| crystal | symmetry | system | method | remark | transition level above valence band (+1/0) [eV] | transition level below conduction band (+1/0) [eV] |
|---|---|---|---|---|---|---|
| α-quartz SiO2 | P3221 | F on O's site, net spin 0 μB at charge +1 and 1 μB at charge 0 | r2SCAN | one charge is never the lowest (negative U); this method missed its lab check | 4.54 | 2.07 |